Compound & Method & Concentration derivative of the stacking fault energy [mJ/m² per at.%] & SFE of the pure metal [mJ/m²] & Volume change per solute atom [Å³] \\
\hline
silver containing dissolved hafnium & r2SCAN meta-GGA & 1.167 & 18.212 & 3.389 \\
gold containing dissolved titanium & r2SCAN meta-GGA & 2.004 & 32.428 & -1.593 \\